Compound & Case & Functional & Remark & Core-level Rh 3d5/2 binding energy (from the Fermi level, calibrated to one measured line) [eV] & Core-level Rh 3d5/2 binding-energy shift (relative to the substrate's own line) [eV] \\
\hline
pristine Rh(111) & surface Rh atom (bonded to 9 Rh, and to C of the adsorbate; 0.2 Å above the adsorbate-free surface's top heavy atom; one of 3 alike) beside intact adsorbed Co(CO)3(NO), areal coverage of 1.01 per square nanometer & PBEsol ΔSCF on r2SCAN+rVV10 geometries & its lab check passed, but had no case like this; at best metastable, as a reacted form is lower & 307.38 & 0.16 \\